Computed values

Task: estimate the HSE06 result for ScAlO3 (scandium aluminate) [No. 12].
Answer: strength of the strongest infrared line in HSE06 609 km/mol per formula unit, strength per volume of all the infrared lines in HSE06 78.68 km/mol per Å³, share of the strongest infrared line in the strength of all, in HSE06 14 % and highest vibration at Γ, without the longitudinal shift, in HSE06 794 cm⁻¹

Q: What does HSE06 give for Ga4In3Sb3Te6 [No. 22]?
A: The strength of the strongest infrared line in HSE06 is 315 km/mol per formula unit, the strength per volume of all the infrared lines in HSE06 is 4.19 km/mol per Å³, the share of the strongest infrared line in the strength of all, in HSE06 is 14 % and the highest vibration at Γ, without the longitudinal shift, in HSE06 is 232 cm⁻¹.

Q: What does HSE06 give for Rb2TiO3 (rubidium metatitanate) [No. 64]?
A: The strength of the strongest infrared line in HSE06 is 1127 km/mol per formula unit, the strength per volume of all the infrared lines in HSE06 is 30.39 km/mol per Å³, the share of the strongest infrared line in the strength of all, in HSE06 is 31 % and the highest vibration at Γ, without the longitudinal shift, in HSE06 is 868 cm⁻¹.

Task: estimate the HSE06 result for AuNa2P [No. 63].
Answer: strength of the strongest infrared line in HSE06 297 km/mol per formula unit, strength per volume of all the infrared lines in HSE06 12.12 km/mol per Å³, share of the strongest infrared line in the strength of all, in HSE06 28 % and highest vibration at Γ, without the longitudinal shift, in HSE06 347 cm⁻¹